| Formula | System | Method | Remark | Result |
|---|---|---|---|---|
| amorphous In-Ga-Zn-O (In:Ga:Zn = 1:1:2) | O atom (bonded to 1 In and 2 Ga; 3.48 Å from the defect) at an O vacancy (charge 0; the missing O was bonded to 2 Ga and 1 Zn; nearest metals Zn at 1.5 Å, Ga at 1.8 Å, Ga at 2.1 Å, Zn at 3.1 Å and Zn at 3.3 Å) | LAK on r2SCAN geometries | such values missed their lab check; a learned potential made the glass; includes a lasting rearrangement of the glass | quadrupole coupling C_Q of ¹⁷O 5.10 MHz |
| porous organosilicate glass (SiCOH) with two methyl groups to three Si (modelled as Si27C18O45H54) | reaction Si-CH3 + H2S → Si-SH + CH4 of one molecule with one Si-CH3 bond, at one 1.84 Å bond picked for a low transition state, with the attacked Si bonded to 3 O and 1 C, and the leaving C to 3 H and 1 Si at angles of 111°, 111° and 111° to the bond, in the product | r2SCAN+rVV10 | the glass is a bond-switching model | distance from the attacked Si to the molecule's S 2.13 Å |